When SnC₆P₂H₁₈Cl₄ (P2₁/c) is calculated with r2SCAN, the high-frequency dielectric constant ε_∞ (r2SCAN) is 2.90.